Computed values

LaAuSb₂ in P4/nmm, no. 129
functional: r2SCAN+rVV10
net moment: 0.0 μB per atom

Pt₃S₂ in R32, no. 155
functional: r2SCAN meta-GGA
density: 12.62 g/cm³
energy above competing phases: 393 meV/atom
cohesive energy: 4.61 eV/atom
states at Fermi level: 0.40 per eV per atom

Ba2Ir3O8 in C2/m, (110) surface
functional: r2SCAN meta-GGA
surface energy: 0.8 J/m²

Cu2NiO3 in Pmmn
functional: Boltzmann equation in r2SCAN+U
share of the lattice thermal conductivity that is tunnelling between modes at 300 K by the Boltzmann equation in r2SCAN+U: 1.84 %
mean width of the phonons, as a share of their frequency, at 300 K by the Boltzmann equation in r2SCAN+U: 1.56 %

orthorhombic calcium titanate in Pnma, no. 62, temperature: 300
functional: Boltzmann equation in the hybrid HSE06
mean lattice thermal conductivity at 300 K by the Boltzmann equation in HSE06: 3.01 W/(m K)
lattice thermal conductivity in its worst direction at 300 K by the Boltzmann equation in HSE06: 2.89 W/(m K)
ratio of the best direction's lattice thermal conductivity to the worst's at 300 K by the Boltzmann equation in HSE06: 1.11
mean width of the phonons, as a share of their frequency, at 300 K by the Boltzmann equation in HSE06: 7.43 %
share of the lattice thermal conductivity that is tunnelling between modes at 300 K by the Boltzmann equation in HSE06: 46.51 %
measured: thermal conductivity 0.0473 W/(cm K) (317.8 K)

KPd₂O₃ in R3̄m, no. 166
functional: Boltzmann equation in r2SCAN
share of the lattice thermal conductivity that is tunnelling between modes at 300 K by the Boltzmann equation in r2SCAN: 2.50 %
ratio of the lattice thermal conductivity in r2SCAN at 300 K in the best direction to that in the worst: 3.96
lattice thermal conductivity in r2SCAN at 300 K in the worst direction: 2.82 W/(m K)
mean width of the phonons, as a share of their frequency, in r2SCAN at 300 K: 0.9 %
mean lattice thermal conductivity at 300 K by the Boltzmann equation in r2SCAN: 8.41 W/(m K)

KCuZnTe₂ in I4̄m2, no. 119
functional: HSE06 hybrid DFT
net moment: 0.0 μB per atom

MgCr₂Se₄ in C2/m, no. 12
functional: r2SCAN meta-GGA
density: 5.04 g/cm³
energy above competing phases: 14 meV/atom
cohesive energy: 3.70 eV/atom

Hf₆CoAl₂ in P6̄2m, no. 189
functional: r2SCAN meta-GGA
shear modulus: 70 GPa
Young's modulus: 177 GPa

K₃V₃O₈ in P3̄m1, no. 164, gap: own, wavelength: 589, thickness: 500
functional: r2SCAN+U
calculated height of the onset of absorption above the band gap: 0.76 eV
calculated Kane energy of the transition across the least direct gap: 0.00 eV
refractive index at 589 nm: 2.42
birefringence at 589 nm: 0.205

Y₃InO₆ in R3̄, no. 148
functional: HSE06 hybrid DFT
lattice thermal conductivity along a at 300 K by the Boltzmann equation in HSE06: 12.00 W/(m K)
lattice thermal conductivity along b at 300 K by the Boltzmann equation in HSE06: 12.00 W/(m K)
lattice thermal conductivity along c at 300 K by the Boltzmann equation in HSE06: 11.32 W/(m K)
free path beyond which half of the heat is carried at 300 K by the Boltzmann equation in HSE06: 95.1 nm
mean lattice thermal conductivity with one isotope of each element at 300 K by the Boltzmann equation in HSE06: 11.78 W/(m K)
share of the heat-carrying phonons' scattering that is by four-phonon collisions at 300 K by the Boltzmann equation in HSE06: 2.4 %

In₄GeSe₄ in Pa3̄, no. 205
functional: r2SCAN+rVV10
volume: 28 Å³ per atom